DFT results

When a Mg atom (in Cl3HfMgO; bonded to O, and to 4 O of the surface) of the adsorbed product of the step Mg-O-H* + HfCl4 → Mg-O-HfCl3* + HCl (earlier: MgCp2 binds at O-H and loses Cp as CpH, then H2O replaces the grafted group's Cp with OH, releasing CpH) on α-cristobalite SiO$_2$(101) surface with 4.9 single silanol groups per nm² (at a coverage of 0.61/nm²) is calculated with PBEsol ΔSCF on r2SCAN+rVV10 geometries (remark: its lab check passed, but had no case like this; its calibration, in a metal, may not carry over; the product may have lower forms), the core-level Mg 2p3/2 binding energy (from the vacuum level of the adsorbate-free surface, calibrated to one measured line) is 56.30 eV.
When the second transition state in the aqueous cleavage of the Si-Si bond of SiH3-SiH3 (a cluster model of silicon) by water (helped by NH3) (3 further explicit waters, etchant at 1 mol/L, associative path; at this point: Si-Si breaks) is calculated with B3LYP-D4/C-PCM, the Si-Si distance (bond to the leaving group) is 3.089 Å and the magnitude of the imaginary frequency is 46 cm-1.
We ran LAK on single missing O atom in a stack of monoclinic HfO$_2$(010) between two TiN(001) electrodes with 3.7 further O atoms per nm² (2.0 Å from the terminating plane of the electrode at interface 1, local bonding 2 Hf + 1 Ti, density per area 9.4×10¹³ cm⁻²) (remark: one site in one model; only metastable here) and found that its number of Bader electrons that the electrode gains from the defect is 0.96.
When gaseous GaMe3(PH3) (name: trimethyl(phosphine)gallium) is calculated with ωB97M-V//ωB97X-D3(BJ) (remark: not checked against measurements; the ion is at best metastable), the anion vertical detachment energy is 0.86 eV.
We ran PBEsol + Boltzmann transport on tetragonal LaOs$_2$Si$_2$ (space group I4/mmm, No. 139) (remark: the same calculation in r2SCAN missed its lab check) and found that its phonon-limited resistivity at 373 K (along a) is 31.1 μΩ cm, its phonon-limited resistivity at 373 K (along c) is 13.6 μΩ cm and its phonon-limited resistivity at 373 K (averaged over directions) is 21.7 μΩ cm.
When the gas-phase dissociation MoCp2(OMe)⁻ → MoCp2 + OCH3⁻ is calculated with ωB97M-V//ωB97X-D3(BJ) (remark: not checked against measurements), the dissociation energy at 0 K is 1.96 eV.
We ran HSE06 on r2SCAN+rVV10 geometries on wurtzite GaN with charge-compensating vacancies on 4.17% of cation sites and 4.17% of N sites (unstrained Ga$_{46}$N$_{46}$ supercell) (remark: this method missed its lab check) and found that its calculated band gap (counting any defect levels) is 1.8 eV.
When an O atom (bonded to 1 In and 3 Zn; 2.74 Å from the defect) at an O vacancy (charge +2; the missing O was bonded to 1 In, 1 Ga and 2 Zn; nearest metals In at 2.3 Å, Zn at 2.4 Å, Zn at 2.5 Å, Ga at 3.1 Å and Zn at 3.2 Å) in amorphous In-Ga-Zn-O (In:Ga:Zn = 4:1:1) is calculated with r2SCAN meta-GGA (remark: such values missed their lab check; a learned potential made the glass; includes a lasting rearrangement of the glass), the quadrupole coupling C_Q of ¹⁷O is 2.31 MHz and the field-gradient asymmetry η is 0.76.
When Hf$_{0.5}$Zr$_{0.5}$O$_2$, o-phase, Pbca, antipolar (film constrained in plane to the (111) net of the polar phase, biaxially strained by 0%, own lowest-energy orientation, alloy modeled by one Hf$_{16}$Zr$_{16}$O$_{64}$ SQS) is calculated with r2SCAN+rVV10 (remark: not checked against measurements), the calculated band gap is 4.5 eV.
When gaseous NiBr⁺ (triplet, cation of: nickel monobromide) is calculated with ωB97M-V//ωB97X-D3(BJ) (remark: the singlet is spin-contaminated, so the true gap is probably about twice this; a ground state's spin is unsure), the electronic energy of the singlet relative to the triplet is 0.43 eV.
We ran DD-PBE0 on V_O defect in amorphous In-Ga-Zn oxide, In/Ga/Zn = 5/1/6 (162-atom model no. 2) (remark: a learned potential made the glass; not checked against measurements; corrected for the glass's own relaxation) and found that its transition level below conduction band (+2/0, between each charge's most stable site) is -0.04 eV.
When a Si atom (bonded to 3 C and Cl) of intact adsorbed SiMe3Cl on clean monoclinic ZrO$_2$($\bar{1}$11) surface (at a coverage of 0.75/nm²) is calculated with r2SCAN+rVV10 (remark: at best metastable, as a reacted form is lower), the shortest bond length Si-C is 1.85 Å, the longest bond length Si-C is 1.86 Å, the bond length Si-Cl is 2.13 Å and the height above the adsorbate-free surface's top heavy atom is 2.8 Å.